Computed values

According to r²SCAN, orthorhombic intermetallic ScZn₂Ga₃ in Cmmm, #65 has a shear modulus of 51.5 GPa, a Young's modulus of 129 GPa, a Poisson ratio of 0.25, a density of 6.55 g/cm³, a hydrostatic bulk modulus of 85.2 GPa and a universal anisotropy index of 0.04. According to r²SCAN, orthorhombic Cr₂HfCP in Cmcm, #63 has a net spin moment (with spin-orbit coupling) of 0.69 μB per formula unit. At the r²SCAN level, monoclinic intermetallic Mg₂In₃Ga₄ in C2/c, #15 shows a plasma frequency of 5.75 eV, a rms Fermi velocity of 8.64 ×10⁵ m/s, a resistivity times mean free path of 13.9 ×10⁻¹⁶ Ω m², a lowest plasma frequency of 5.21 eV, a highest plasma frequency of 6.58 eV and a resistivity times mean free path along best axis of 11.0 ×10⁻¹⁶ Ω m². According to r²SCAN+U, orthorhombic BaDy₂CoO₅ (barium dysprosium cobalt oxide) in Immm, #71 has a hole mass (along a) of 2.1 m_e, a hole mass (along c) of 10 m_e and a hole mass (along b) of 22 m_e. According to r²SCAN+rVV10, orthorhombic intermetallic La₃CoBi in Pnma, #62 has a field gradient Vzz (Co) of 13.9 ×10²¹ V/m², a field gradient's asymmetry (Co) of 0.29, a quadrupole coupling size (Co) of 141 MHz, a highest NQR line (Co) of 30.1 MHz, a field gradient Vzz (Bi) of -7.62 ×10²¹ V/m² and a field gradient's asymmetry (Bi) of 0.36. According to r²SCAN, MgAu2Zn in Fm-3m has a states at the Fermi level of 0.24 per eV per atom. At the r²SCAN with spin–orbit coupling level, cubic Cs₂LiLuCl₆ (cesium lithium lutetium chloride) in Fm-3m, #225 shows a valence spin splitting of 0.00 meV, a valence spin splitting coefficient α of 0.00 eV Å, a conduction split off energy of 0.18 eV, a conduction spin splitting of 0.00 meV and a conduction spin splitting coefficient α of 0.00 eV Å. According to HSE, monoclinic C₂H₄N₄S in P2₁/c, #14 has a calculated least direct gap of 4.52 eV and a calculated band gap with spin-orbit coupling of 4.47 eV. According to r²SCAN+rVV10, monoclinic TlSrVS₄ (thallium strontium vanadium sulfide) in P2₁/m, #11 has an elastic constant (C44) of 8.9 GPa, an elastic constant (C55) of 16.9 GPa, an elastic constant (C66) of 4.9 GPa, an elastic constant (C15) of -13.1 GPa, an elastic constant (C25) of -1.2 GPa and an elastic constant (C35) of 2.9 GPa. At the r²SCAN level, tetragonal intermetallic Zr₄MnRu₃ in P4/mmm, #123 shows a volume of 17.6 Å³/atom. At the r²SCAN level, Ba2HfF8 in Pnma shows a mean Bader charge (Ba) of 1.76 e, a mean Bader charge (Hf) of 2.90 e and a mean Bader charge (F) of -0.80 e. According to r²SCAN, hexagonal intermetallic YPt₂Ga₃ in P6/mmm, #191 has a nearest neighbours (Pt–Ga) of 2.62 Å and a nearest neighbours (Y–Pt) of 3.08 Å.